Simulation summary

NiMnTaTi [F-43m], +1% biaxial strain in the (001) plane by GW (G0W0@PBE) => electronic density of states near the Fermi level (within about 0.2 eV) 1.220 states/eV per atom, avg. Fermi velocity vF 2.471 10⁵ m/s
Pd3In [Pm-3m], -1.6% uniaxial strain along [110] by DFT (LDA) => electronic density of states near the Fermi level (within about 0.2 eV) 0.843 states/eV per atom, avg. Fermi velocity vF 3.450 10⁵ m/s